DFT results

PBEsol ΔSCF on HSE06 geometries run on Si0.5Ge0.5 grown pseudomorphically on Si(001), Ge atom (bonded to 1 Si at 2.41 Å and 2 Ge at 2.45 to 2.52 Å; 2.1 Å from the defect's centre; 6.2 Å into the Si0.5Ge0.5 from the interface) at a Si vacancy (charge -1; spin moment 1 μB; 4.9 Å into the Si0.5Ge0.5 from the interface) in a stack (remark: atoms' shifts narrowly missed their lab check; one small model of the interface) finished: germanium 2p chemical shift excluding final-state screening, referred to the average photoemission line inside the Si0.5Ge0.5 without the defect = -0.48 eV, Ge 2p CLS, final-state term (zero at the mean line inside defect-free Si0.5Ge0.5) = -0.19 eV